Relaxed structures from a DFT study of these cases:
- a regular Si-Si bond with added NH near the interface of SiO2 on Si(001)
- a regular Si-Si bond near the interface of SiO2 on Si(001)

They can include metastable forms and reference structures, such as a clean host or a free molecule. Learned potentials proposed many of the starting structures, and made any amorphous part.

A periodic cell (H7NO86Si166, charge +2), relaxed in HSE06:
260
Lattice="12.1738 0 0 0 12.1738 0 -0.3008 0.1299 29.8115" pbc="T T T"
O 0.992 8.346 0.013
Si 9.398 11.344 0.091
O 3.806 1.366 0.2
O 5.724 5.88 0.173
N 7.777 7.614 0.261
Si 2.482 8.978 0.395
Si 2.248 0.929 0.511
O 10.376 10.137 0.515
Si 7.129 10.751 0.594
Si 5.26 1.928 0.697
Si 11.921 3.934 0.748
Si 4.181 5.408 0.696
Si 11.776 7.736 0.692
Si 9.587 3.288 0.896
O 9.927 0.385 0.992
Si 6.985 6.272 1.085
Si 2.336 10.993 1.674
Si 3.455 7.315 1.815
Si 7.421 8.777 1.819
Si 10.96 9.502 1.934
Si 6.087 0.134 1.962
Si 1.097 2.413 1.951
Si 12.097 5.886 2
Si 4.723 3.663 2.132
Si 8.387 4.811 2.206
Si 9.673 1.406 2.252
Si 5.457 7.817 3.052
Si 4.18 11.517 3.141
Si 0.56 10.438 3.184
Si 1.75 6.628 3.312
Si 7.818 0.66 3.443
Si 2.864 3.056 3.382
Si 10.265 5.55 3.433
Si 9.146 9.084 3.373
Si 11.591 1.77 3.471
Si 6.565 4.154 3.495
Si 4.847 9.716 4.532
Si 3.54 1.147 4.606
Si 1.124 8.544 4.558
Si 10.879 3.652 4.719
Si 2.355 4.88 4.747
Si 6.021 6.103 4.662
Si 8.456 10.942 4.682
Si -0.039 12.1 4.747
Si 9.666 7.318 4.806
Si 7.198 2.388 4.856
Si 2.991 9.09 5.919
Si 4.196 5.5 6.048
Si 6.613 10.314 6
Si 1.781 0.569 6.054
Si 5.313 1.774 6.062
Si 9.065 3.048 6.1
Si 0.517 4.285 6.076
Si 7.809 6.705 6.082
Si 11.54 7.96 6.051
Si 10.274 11.533 6.061
Si 9.672 1.202 7.41
Si 1.145 2.428 7.386
Si 4.783 3.646 7.39
Si 8.431 4.873 7.435
Si -0.072 6.115 7.414
Si 3.574 7.322 7.385
Si 7.209 8.527 7.424
Si 10.88 9.736 7.438
Si 2.398 10.909 7.361
Si 5.978 12.134 7.391
Si 7.821 0.601 8.733
Si 2.958 3.06 8.748
Si 0.556 10.352 8.748
Si 11.496 1.831 8.753
Si 6.598 4.245 8.77
Si 10.271 5.501 8.764
Si 1.757 6.704 8.758
Si 5.389 7.912 8.777
Si 9.045 9.119 8.785
Si 4.172 11.532 8.763
Si 3.562 1.222 10.092
Si 7.229 2.426 10.113
Si 10.896 3.668 10.113
Si 2.373 4.877 10.12
Si 5.984 6.068 10.14
Si 9.633 7.281 10.148
Si 1.122 8.52 10.103
Si 4.784 9.734 10.132
Si 8.435 10.972 10.107
Si -0.059 12.196 10.107
Si 5.388 1.825 11.447
Si 2.942 9.115 11.45
Si 10.267 11.602 11.446
Si 1.744 0.646 11.481
Si 9.057 3.08 11.464
Si 0.564 4.258 11.475
Si 4.166 5.476 11.526
Si 7.809 6.657 11.514
Si 11.475 7.904 11.466
Si 6.609 10.379 11.468
Si 9.681 1.275 12.813
Si -0.042 6.079 12.816
Si 7.182 8.531 12.787
Si 10.831 9.751 12.766
Si 2.328 10.947 12.763
Si 5.993 12.209 12.831
Si 1.179 2.468 12.894
Si 4.802 3.618 12.851
Si 8.436 4.841 12.918
Si 3.523 7.327 12.856
Si 8.985 9.19 14.11
Si 0.498 10.314 14.086
Si 4.132 11.544 14.124
Si 7.827 0.744 14.156
Si 11.485 1.887 14.211
Si 10.343 5.489 14.188
Si 5.362 7.971 14.159
Si 3.042 2.999 14.287
Si 6.57 4.213 14.281
Si 1.73 6.68 14.25
Si 9.718 7.395 15.42
Si 8.362 11.059 15.424
Si -0.103 12.14 15.416
Si 5.964 6.159 15.481
Si 4.762 9.778 15.537
Si 3.58 1.087 15.621
Si 10.899 3.689 15.643
Si 2.496 4.88 15.603
Si 1.052 8.536 15.55
Si 7.143 2.385 15.752
Si 7.931 6.608 16.633
Si 10.271 11.428 16.71
Si 1.77 0.091 16.813
Si 2.828 9.342 16.819
Si 6.425 10.934 16.753
Si 8.862 3.565 16.915
Si 0.663 4.306 16.913
Si 11.251 8.457 16.871
Si 5.524 1.046 16.99
Si 4.302 5.559 17.012
O 8.271 5.08 17.097
O 10.725 9.947 17.228
O 2.317 10.808 17.316
O 0.351 5.762 17.564
H 4.798 4.33 17.696
H 10.026 0.139 17.879
O 7.843 7.652 17.881
O 3.076 8.401 18.149
O 6.856 10.169 18.147
O 1.27 0.763 18.205
O 1.026 3.339 18.173
O 11.361 7.849 18.379
O 9.151 3.163 18.475
Si 4.152 7.287 18.653
Si 11.693 6.343 18.817
Si 7.019 8.693 18.791
O 5.542 8.066 18.947
Si 1.578 2.099 19.041
O 10.331 5.509 18.982
Si 4.596 1.368 19.201
O 3.189 2.213 19.219
Si 9.649 4.199 19.628
O 4.305 12.055 19.813
O 0.425 6.297 20.134
O 3.746 6.703 20.137
O 5.612 2.159 20.184
O 7.821 8.865 20.178
O 0.787 1.998 20.451
O 10.784 3.454 20.459
O 8.46 4.705 20.573
H 2.119 11.039 20.625
O 6.126 5.787 20.861
O 10.582 0.92 21.135
O 7.993 1.52 21.065
H 2.385 7.996 21.054
O 8.689 11.2 21.126
Si 3.453 11.433 21.068
Si 11.535 2.239 21.172
Si 4.727 6.382 21.407
Si 6.54 2.058 21.502
Si 8.117 9.739 21.502
Si 9.099 0.493 21.636
Si 7.281 4.956 21.621
Si 0.537 6.935 21.606
O 1.672 8.073 21.691
O 4.223 10.153 21.688
O 11.292 7.587 21.996
O 6.702 3.536 22.134
O 3.347 0.393 22.224
O 5.025 7.739 22.216
O 4.055 5.257 22.349
O 6.737 9.817 22.33
O 9.227 9.073 22.445
O 5.864 1.097 22.628
O 0.825 5.694 22.604
Si 5.235 9.294 22.584
O 11.745 2.722 22.703
O 7.709 5.807 22.939
Si 10.403 8.254 23.143
Si 4.351 1.161 23.219
O 3.921 2.711 23.226
O 9.021 0.607 23.255
O 9.929 4.633 23.338
Si 3.904 4.261 23.608
Si 11.012 3.565 23.869
Si 8.938 5.729 23.985
Si 1.105 5.347 24.141
O 9.718 7.13 24.095
O 11.353 9.156 24.11
O 4.971 9.464 24.188
O 2.485 4.558 24.304
O 11.304 0.253 24.403
Si 9.874 0.983 24.557
O 4.269 0.47 24.694
O -0.052 4.369 24.722
O 5.033 4.545 24.749
O 10.151 2.553 24.779
O 1.715 12.03 24.914
O 1.156 6.717 24.985
O 4.764 7.089 25.164
Si 5.404 8.545 25.44
O 8.467 5.354 25.499
Si 0.231 12.163 25.536
O 7.035 8.544 25.597
Si 3.087 0.123 25.738
Si 11.193 9.409 25.701
O 9.108 0.513 25.88
Si 4.887 5.664 25.901
O 9.587 9.546 25.881
O -0.215 10.748 26.214
Si 1.07 7.4 26.435
O 0.292 1.285 26.541
O 2.217 8.535 26.55
Si 8.105 9.389 26.46
O 11.807 8.158 26.557
O 2.891 1.401 26.726
O 7.468 10.847 26.74
O 3.269 11.024 26.72
O 3.633 5.295 26.842
O 6.2 5.829 26.828
Si 7.684 5.221 26.892
O 4.798 9.012 26.878
Si 8.298 12.177 27.139
Si 3.297 9.505 27.245
O 7.45 3.681 27.285
Si 1.519 1.919 27.413
O 1.651 3.545 27.527
O 1.286 6.211 27.542
O 7.291 1.113 27.729
Si 2.354 4.996 27.766
O 8.343 8.654 27.889
O 8.469 6.017 28.114
O 9.32 11.78 28.338
Si 7.279 2.565 28.423
Si 8.796 7.441 28.806
O 1.249 1.243 28.87
O 3.045 9.41 28.853
H -0.184 4.283 29.142
H 6.058 10.492 29.192
O 5.896 2.623 29.282
O 2.916 5.05 29.299
O 8.555 2.805 29.384
O 10.269 7.5 29.41
H 6.781 8.146 29.432

A periodic cell (H7NO86Si166, charge +1, net moment 1 μB), relaxed in HSE06:
260
Lattice="12.1738 0 0 0 12.1738 0 -0.3008 0.1299 29.8115" pbc="T T T"
O 5.737 5.777 0.039
O 0.978 8.34 0.015
Si 9.429 11.346 0.097
O 3.826 1.368 0.209
N 7.71 7.609 0.317
Si 2.473 8.963 0.403
Si 2.269 0.927 0.525
O 10.391 10.113 0.494
Si 4.215 5.392 0.643
Si 7.17 10.783 0.608
Si 5.277 1.931 0.723
Si 11.763 7.728 0.709
Si 11.941 3.922 0.756
Si 9.616 3.259 0.901
O 10.014 0.345 1.022
Si 6.858 6.247 1.143
Si 2.356 10.989 1.681
Si 3.497 7.303 1.785
Si 7.401 8.807 1.827
Si 10.967 9.509 1.936
Si 6.106 0.14 1.982
Si 1.124 2.417 1.963
Si 12.112 5.88 2.007
Si 4.75 3.686 2.134
Si 8.412 4.826 2.114
Si 9.715 1.395 2.249
Si 5.516 7.819 3.002
Si 0.571 10.445 3.181
Si 4.198 11.511 3.158
Si 1.781 6.636 3.29
Si 7.848 0.67 3.445
Si 2.893 3.071 3.385
Si 10.253 5.547 3.406
Si 9.146 9.102 3.358
Si 11.613 1.783 3.485
Si 6.621 4.178 3.466
Si 1.144 8.548 4.549
Si 4.843 9.682 4.521
Si 3.556 1.153 4.601
Si 6.042 6.123 4.635
Si 10.889 3.673 4.714
Si 2.376 4.897 4.742
Si 8.461 10.946 4.684
Si 7.215 2.408 4.841
Si 9.672 7.325 4.781
Si -0.024 12.106 4.75
Si 2.998 9.114 5.924
Si 4.226 5.515 6.034
Si 11.548 7.963 6.029
Si 6.603 10.321 5.987
Si 1.797 0.577 6.054
Si 5.333 1.783 6.052
Si 9.078 3.058 6.095
Si 0.532 4.299 6.067
Si 7.818 6.715 6.07
Si 10.282 11.54 6.057
Si 9.682 1.211 7.405
Si 1.157 2.44 7.378
Si 4.795 3.657 7.377
Si 8.445 4.887 7.425
Si -0.06 6.127 7.404
Si 3.586 7.334 7.373
Si 7.218 8.539 7.41
Si 10.893 9.739 7.426
Si 2.4 10.915 7.366
Si 5.992 12.141 7.382
Si 7.83 0.611 8.727
Si 11.507 1.842 8.746
Si 2.972 3.069 8.738
Si 1.771 6.714 8.748
Si 0.559 10.365 8.746
Si 6.611 4.256 8.758
Si 10.283 5.511 8.756
Si 5.4 7.922 8.766
Si 9.053 9.127 8.773
Si 4.183 11.543 8.756
Si 3.572 1.231 10.084
Si 7.239 2.437 10.105
Si 10.906 3.678 10.106
Si 2.383 4.886 10.11
Si 5.994 6.077 10.13
Si 9.643 7.291 10.138
Si 1.132 8.529 10.094
Si 4.795 9.743 10.123
Si 8.445 10.98 10.099
Si -0.054 12.207 10.103
Si 5.397 1.835 11.44
Si 2.953 9.124 11.441
Si 10.273 11.613 11.442
Si 1.753 0.655 11.474
Si 9.067 3.089 11.458
Si 0.574 4.267 11.468
Si 4.176 5.484 11.517
Si 7.818 6.666 11.505
Si 11.485 7.912 11.458
Si 6.619 10.387 11.46
Si 9.687 1.284 12.808
Si 4.809 3.627 12.845
Si -0.033 6.086 12.809
Si 3.532 7.336 12.847
Si 7.191 8.539 12.78
Si 10.84 9.759 12.758
Si 2.337 10.954 12.755
Si 6.002 12.218 12.823
Si 1.187 2.476 12.887
Si 8.445 4.85 12.911
Si 8.994 9.197 14.102
Si 0.507 10.321 14.079
Si 4.139 11.552 14.117
Si 7.833 0.752 14.152
Si 11.492 1.895 14.205
Si 10.352 5.496 14.182
Si 1.738 6.688 14.243
Si 5.37 7.978 14.151
Si 3.049 3.007 14.281
Si 6.578 4.221 14.274
Si 9.726 7.403 15.413
Si 8.369 11.066 15.418
Si -0.095 12.147 15.409
Si 5.971 6.167 15.474
Si 1.059 8.543 15.544
Si 4.769 9.785 15.53
Si 3.585 1.094 15.615
Si 10.905 3.695 15.639
Si 2.5 4.887 15.598
Si 7.148 2.393 15.747
Si 7.938 6.617 16.625
Si 6.432 10.938 16.747
Si 10.28 11.434 16.702
Si 1.775 0.096 16.806
Si 2.836 9.349 16.813
Si 8.866 3.574 16.911
Si 0.668 4.31 16.91
Si 11.257 8.463 16.864
Si 5.529 1.05 16.984
Si 4.308 5.567 17.004
O 8.279 5.09 17.095
O 10.734 9.954 17.226
O 2.324 10.814 17.314
O 0.352 5.761 17.569
H 4.804 4.34 17.694
H 10.036 0.145 17.872
O 7.849 7.66 17.875
O 3.084 8.41 18.147
O 6.86 10.175 18.145
O 1.271 0.764 18.202
O 1.035 3.342 18.17
O 11.365 7.855 18.373
O 9.148 3.174 18.475
Si 4.158 7.291 18.647
Si 11.692 6.349 18.816
Si 7.025 8.699 18.786
O 5.548 8.069 18.945
Si 1.581 2.1 19.038
O 10.326 5.521 18.987
Si 4.6 1.362 19.195
O 3.192 2.207 19.22
Si 9.649 4.208 19.629
O 4.313 12.049 19.81
O 0.42 6.307 20.135
O 3.753 6.706 20.132
O 5.614 2.156 20.18
O 7.826 8.867 20.174
O 0.787 2.001 20.448
O 10.788 3.46 20.453
O 8.465 4.708 20.585
H 2.126 11.03 20.613
O 6.131 5.785 20.869
O 10.581 0.923 21.121
O 7.99 1.508 21.061
H 2.386 7.983 21.055
O 8.702 11.193 21.127
Si 3.457 11.429 21.064
Si 11.533 2.242 21.167
Si 4.729 6.383 21.405
Si 6.539 2.051 21.498
Si 8.119 9.735 21.502
Si 9.104 0.49 21.633
Si 7.283 4.951 21.632
Si 0.532 6.936 21.61
O 1.677 8.066 21.696
O 4.221 10.155 21.7
O 11.293 7.597 22.004
O 6.704 3.527 22.131
O 3.339 0.396 22.211
O 5.027 7.741 22.213
O 4.048 5.257 22.34
O 6.734 9.822 22.321
O 9.217 9.06 22.449
O 5.858 1.089 22.621
O 0.812 5.688 22.601
Si 5.237 9.293 22.592
O 11.735 2.72 22.701
O 7.701 5.795 22.957
O 9.031 0.607 23.249
Si 4.344 1.158 23.211
O 3.921 2.709 23.211
Si 10.394 8.247 23.155
O 9.912 4.615 23.353
Si 3.899 4.258 23.599
Si 11.005 3.555 23.876
Si 8.929 5.716 24.009
Si 1.097 5.341 24.139
O 9.716 7.115 24.097
O 11.331 9.154 24.126
O 4.984 9.457 24.195
O 2.475 4.546 24.287
O 11.309 0.237 24.402
Si 9.879 0.966 24.561
O 4.259 0.462 24.682
O -0.058 4.364 24.72
O 5.026 4.544 24.737
O 10.158 2.535 24.788
O 1.71 12.011 24.912
O 1.154 6.712 24.978
O 4.759 7.084 25.158
O 8.468 5.353 25.524
Si 5.406 8.534 25.453
Si 0.229 12.144 25.544
O 7.034 8.536 25.623
Si 11.181 9.391 25.723
Si 3.083 12.283 25.734
O 9.108 0.481 25.87
Si 4.88 5.657 25.898
O 9.579 9.511 25.923
O -0.224 10.733 26.223
Si 1.072 7.387 26.435
O 2.217 8.524 26.54
Si 8.096 9.373 26.509
O 0.292 1.262 26.55
O 11.809 8.14 26.561
O 2.889 1.388 26.718
O 3.272 11.009 26.707
O 3.621 5.281 26.825
O 6.193 5.823 26.814
O 7.473 10.842 26.762
Si 7.677 5.226 26.922
O 4.791 8.998 26.885
Si 3.29 9.494 27.25
Si 8.307 12.172 27.151
O 7.451 3.685 27.308
Si 1.521 1.903 27.418
O 1.643 3.53 27.498
O 1.283 6.194 27.532
O 7.3 1.12 27.709
Si 2.348 4.975 27.76
O 8.307 8.655 27.943
O 8.44 6.03 28.14
O 9.346 11.799 28.34
Si 7.298 2.557 28.44
O 3.022 9.41 28.848
O 1.27 1.238 28.878
Si 8.731 7.439 28.884
H -0.147 4.271 29.154
H 6.092 10.543 29.203
O 5.921 2.602 29.301
O 2.898 5.013 29.289
O 8.594 2.764 29.377
O 10.22 7.494 29.461
H 6.718 8.145 29.487

A periodic cell (H7NO86Si166), relaxed in HSE06:
260
Lattice="12.1738 0 0 0 12.1738 0 -0.3008 0.1299 29.8115" pbc="T T T"
O 1.058 8.317 0.023
O 3.803 1.36 0.237
O 5.823 6.051 0.248
Si 9.359 11.235 0.172
Si 2.53 8.966 0.421
Si 2.245 0.925 0.55
O 10.374 10.017 0.454
Si 11.832 7.624 0.598
Si 5.281 1.902 0.702
Si 4.333 5.534 0.726
Si 7.106 10.546 0.718
Si 11.889 3.889 0.768
Si 9.538 3.247 0.895
Si 7.245 6.654 0.853
O 9.904 0.216 1.146
Si 2.306 10.983 1.694
Si 3.468 7.354 1.913
Si 10.88 9.348 1.881
Si 6.083 0.077 1.963
Si 1.088 2.412 1.979
Si 8.381 4.954 2.012
Si 12.089 5.849 2.021
Si 4.764 3.699 2.09
Si 7.08 8.607 2.115
Si 9.639 1.384 2.265
Si 0.469 10.384 3.148
Si 4.136 11.561 3.179
Si 1.717 6.642 3.323
Si 2.88 3.114 3.354
Si 6.602 4.287 3.404
Si 10.203 5.555 3.385
Si 5.221 8.026 3.378
Si 9.021 9.071 3.357
Si 7.774 0.687 3.469
Si 11.556 1.783 3.486
Si 3.507 1.207 4.599
Si 1.075 8.553 4.579
Si 10.845 3.688 4.705
Si 5.954 6.163 4.681
Si 4.672 9.834 4.713
Si 8.421 10.95 4.687
Si 12.088 12.082 4.723
Si 7.164 2.492 4.801
Si 2.339 4.905 4.752
Si 9.619 7.327 4.787
Si 1.734 0.588 6.035
Si 5.3 1.831 6.04
Si 11.482 7.963 6.048
Si 2.86 9.163 6.029
Si 6.566 10.365 6.033
Si 9.032 3.073 6.086
Si 0.487 4.303 6.065
Si 4.169 5.511 6.073
Si 7.767 6.724 6.082
Si 10.231 11.549 6.064
Si 9.639 1.227 7.404
Si 1.104 2.443 7.375
Si 4.744 3.663 7.409
Si 8.4 4.895 7.431
Si 12.073 6.13 7.411
Si 3.531 7.347 7.399
Si 7.17 8.552 7.425
Si 10.839 9.75 7.439
Si 2.304 10.967 7.425
Si 5.961 12.193 7.395
Si 7.798 0.634 8.744
Si 11.459 1.852 8.753
Si 2.919 3.063 8.75
Si 6.572 4.263 8.772
Si 10.242 5.515 8.762
Si 1.722 6.716 8.767
Si 5.356 7.931 8.78
Si 9.006 9.136 8.786
Si 0.482 10.388 8.787
Si 4.142 11.568 8.759
Si 12.06 0.051 10.132
Si 3.533 1.237 10.102
Si 7.21 2.451 10.123
Si 10.87 3.686 10.115
Si 2.342 4.886 10.12
Si 5.959 6.085 10.139
Si 9.608 7.298 10.145
Si 1.092 8.54 10.106
Si 4.756 9.76 10.125
Si 8.405 10.991 10.107
Si 5.368 1.836 11.447
Si 2.92 9.131 11.447
Si 1.715 0.652 11.486
Si 9.038 3.095 11.472
Si 0.54 4.265 11.479
Si 4.143 5.484 11.521
Si 7.787 6.668 11.513
Si 11.45 7.916 11.466
Si 6.583 10.389 11.466
Si 10.225 11.617 11.465
Si 9.653 1.288 12.822
Si 4.788 3.628 12.845
Si -0.057 6.092 12.811
Si 7.165 8.541 12.788
Si 10.809 9.759 12.773
Si 2.304 10.954 12.768
Si 5.974 12.216 12.829
Si 1.162 2.472 12.895
Si 8.422 4.856 12.921
Si 3.509 7.339 12.851
Si 8.969 9.188 14.119
Si 0.479 10.314 14.094
Si 4.117 11.545 14.121
Si 7.807 0.742 14.161
Si 11.472 1.879 14.209
Si 10.335 5.499 14.183
Si 1.717 6.686 14.245
Si 5.351 7.97 14.16
Si 3.035 2.998 14.277
Si 6.555 4.217 14.278
Si 9.707 7.392 15.431
Si 8.355 11.06 15.43
Si -0.116 12.138 15.428
Si 5.959 6.158 15.486
Si 4.75 9.778 15.535
Si 3.577 1.09 15.617
Si 10.903 3.691 15.621
Si 2.499 4.881 15.584
Si 1.039 8.534 15.556
Si 7.129 2.387 15.744
Si 7.928 6.587 16.643
Si 10.264 11.414 16.727
Si 1.772 0.091 16.803
Si 2.819 9.341 16.819
Si 6.417 10.929 16.752
Si 8.872 3.551 16.877
Si 0.674 4.296 16.89
Si 11.243 8.443 16.885
Si 5.52 1.043 16.99
Si 4.292 5.561 17.011
O 8.278 5.061 17.117
O 10.715 9.932 17.253
O 2.311 10.809 17.318
O 0.371 5.765 17.518
H 4.782 4.333 17.703
H 10.017 0.118 17.9
O 7.831 7.63 17.893
O 6.851 10.158 18.144
O 1.29 0.771 18.199
O 1.049 3.349 18.168
O 3.069 8.405 18.155
O 9.216 3.098 18.413
O 11.362 7.818 18.39
Si 4.142 7.286 18.656
Si 11.73 6.309 18.797
Si 7.014 8.685 18.793
Si 1.602 2.105 19.034
O 10.392 5.441 18.965
O 5.533 8.065 18.955
Si 4.616 1.358 19.207
O 3.213 2.216 19.233
Si 9.676 4.135 19.578
O 4.313 12.049 19.821
O 0.497 6.234 20.088
O 3.733 6.703 20.142
O 5.659 2.121 20.187
O 7.827 8.863 20.17
O 0.804 1.986 20.436
O 8.421 4.65 20.422
O 10.758 3.385 20.472
H 2.157 11.028 20.689
O 6.101 5.75 20.79
H 2.392 7.994 21.035
O 8.05 1.501 21.098
Si 3.503 11.419 21.099
O 10.624 0.866 21.179
Si 11.559 2.198 21.18
O 8.713 11.176 21.16
Si 4.732 6.361 21.395
Si 6.591 2.045 21.507
Si 7.295 4.943 21.514
Si 8.16 9.7 21.51
Si 0.578 6.874 21.565
O 1.653 8.072 21.642
Si 9.137 0.459 21.688
O 4.294 10.132 21.674
O 11.292 7.451 21.92
O 6.745 3.539 22.1
O 5.064 7.711 22.2
O 3.426 0.366 22.266
O 4.076 5.245 22.354
O 9.303 9.016 22.393
O 6.795 9.761 22.362
O 5.929 1.095 22.647
O 0.924 5.657 22.571
Si 5.28 9.26 22.593
O 11.818 2.69 22.696
O 7.809 5.847 22.753
Si 10.472 8.179 23.088
O 3.984 2.704 23.226
O 10.017 4.608 23.174
O 9.056 0.563 23.306
Si 4.421 1.158 23.253
Si 3.951 4.253 23.627
Si 11.051 3.556 23.826
Si 8.994 5.67 23.839
O 11.523 9.059 23.966
Si 1.16 5.333 24.127
O 9.766 7.073 24.059
O 4.989 9.436 24.182
O 2.523 4.515 24.317
O 11.369 0.325 24.417
Si 9.907 0.985 24.607
O 4.364 0.49 24.736
O 10.151 2.576 24.739
O -0.035 4.385 24.684
O 5.097 4.545 24.737
O 1.235 6.717 24.937
O 1.815 12.122 24.893
O 8.435 5.106 25.237
O 4.91 7.076 25.208
Si 5.501 8.557 25.446
O 7.131 8.585 25.486
Si 11.316 9.44 25.538
O 9.711 9.742 25.503
Si 0.329 12.225 25.517
Si 3.167 0.15 25.774
Si 5.035 5.641 25.929
O 9.178 0.514 25.952
O -0.074 10.753 26.094
Si 8.35 9.319 26.266
Si 1.151 7.419 26.386
O 11.89 8.199 26.441
O 0.389 1.329 26.543
O 2.311 8.541 26.509
Si 7.844 5.003 26.733
O 3.311 11.028 26.724
O 2.976 1.415 26.775
O 6.399 5.73 26.786
O 7.682 10.689 26.824
O 3.769 5.292 26.858
O 4.882 9.048 26.866
O 7.485 3.49 27.165
Si 8.374 12.101 27.205
O 8.978 8.321 27.34
Si 3.37 9.504 27.256
Si 1.605 1.956 27.458
O 1.384 6.228 27.482
O 1.783 3.579 27.584
O 7.272 0.98 27.728
O 8.936 5.677 27.733
Si 2.478 5.05 27.797
Si 7.28 2.459 28.387
Si 9.143 7.145 28.414
O 9.355 11.808 28.451
O 1.275 1.264 28.888
O 3.086 9.392 28.853
H 7.401 8.348 29.114
O 5.89 2.55 29.234
H -0.17 4.262 29.176
O 10.577 7.26 29.16
O 3.028 5.216 29.315
H 6.055 10.415 29.268
O 8.542 2.732 29.356
N 7.822 7.473 29.398
